DFT results

Ba2CuPO (P63/mmc), temperature: 300 by Boltzmann equation in PET-MAD, on a structure that the potential relaxed and DFT didn't => direction-averaged lattice thermal conductivity at 300 K from the phonon BTE with a machine-learning interatomic potential 1.99 W/mK, κph at 300 K along the most thermally conductive direction, from the BTE using a machine learning potential (MLP) 2.07 W/mK, lowest principal lattice thermal conductivity (LTC) at 300 K from a phonon BTE calculation with a machine learning potential (MLP) 1.84 W/mK, κph anisotropy ratio (max/min, 300 K, MLFF + BTE) 1.13, Tr(κL)/3 of the isotope-pure crystal at 300 K from the phonon Boltzmann equation with an ML interatomic potential 2.00 W/mK, average phonon linewidth-to-frequency ratio at 300 K from the Boltzmann transport equation with a machine-learned interatomic potential 4.8 %